DFT results

| Crystal | System | Functional | Remark | ²H NMR quadrupolar coupling parameter C_Q [MHz] | Quadrupolar asymmetry parameter ηQ |
|---|---|---|---|---|---|
| low-density non-crystalline InGaZnO4 (mass density 5.53 g/cm³) | H atom (neighbours In at 1.94 Å (which has 4 O), In at 1.97 Å (5 O), In at 2.18 Å (4 O); nearest O at 2.46 and 2.47 Å) at an O vacancy holding one H (charge -1; as H on metal; the missing O was bonded to 3 In and 1 Zn; nearest metals In at 1.7 Å, Zn at 2.0 Å, In at 2.5 Å, In at 2.7 Å and In at 2.8 Å) | HSE06 on r2SCAN geometries | such values missed their lab check, which had only other elements; a learned potential made the glass; it may ionize in a larger cell; metals trap two of the electrons, and in HSE06 such forms are almost never as stable as charge +1; the sign means little, as η is near 1 | 0.024 | 0.90 |